Simulation summary

Task: estimate the PBEsol result for La2GeSiO7 in Cm, no. 8.
Answer: lowest optical-branch frequency at the BZ center (negative for an imaginary mode) 58.09 cm^-1, average high-frequency dielectric constant 3.446 and n_avg (long-wavelength limit, mean over directions) 1.856

Q: What does MACE-MPA-0 (machine-learned potential) give for ordered Ta0.5Nb0.5N in Amm2, no. 38?
A: The lowest optical-branch frequency at the BZ center (negative for an imaginary mode) is 96.32 cm^-1.

Q: What does revPBE give for CdHgSSe in R3m, no. 160 (under biaxial strain of -3% in the (0001) plane, other dimensions fixed)?
A: The lowest optical-branch frequency at the BZ center (negative for an imaginary mode) is 17.58 cm^-1.

Q: What does PET-MAD-S 1.6 (machine-learned potential) give for PbSi5C6 in P3m1, no. 156?
A: The lowest optical-branch frequency at the BZ center (negative for an imaginary mode) is 70.60 cm^-1.

Q: What does EAM (force field) give for TiCu2Al in P4/mmm, no. 123?
A: The lowest optical-branch frequency at the BZ center (negative for an imaginary mode) is 89.04 cm^-1.

Q: What does EAM (force field) give for hcp Re in P63/mmc, no. 194 ((11-20) plane strained biaxially by +2%)?
A: The lowest optical-branch frequency at the BZ center (negative for an imaginary mode) is 120.2 cm^-1.

Task: estimate the Tersoff (force field) result for hexagonal-diamond Ge in P63/mmc, no. 194 ((0001) plane strained biaxially by +2.4%).
Answer: lowest optical-branch frequency at the BZ center (negative for an imaginary mode) 105.3 cm^-1

Task: estimate the PET-OMat-S+D3(BJ) (machine-learned potential) result for ordered AlSe0.625S0.375 in Pm, no. 6.
Answer: lowest optical-branch frequency at the BZ center (negative for an imaginary mode) 22.70 cm^-1

Q: What does MACE-MPA-0 (machine-learned potential) give for TiW in Cmmm, no. 65 ((001) plane strained biaxially by -2%)?
A: The lowest optical-branch frequency at the BZ center (negative for an imaginary mode) is 139.1 cm^-1.

Task: estimate the MACE-MPA-0 (machine-learned potential) result for LiAg2Al in P4/mmm, no. 123 ((001) plane strained biaxially by +1.5%).
Answer: lowest optical-branch frequency at the BZ center (negative for an imaginary mode) 77.32 cm^-1

Task: estimate the PBE result for SbAlP2 in R3m, no. 160.
Answer: lowest optical-branch frequency at the BZ center (negative for an imaginary mode) 55.99 cm^-1

Q: What does PBEsol give for PbZrO3 in P4mm?
A: The lowest optical-branch frequency at the BZ center (negative for an imaginary mode) is -60.28 cm^-1.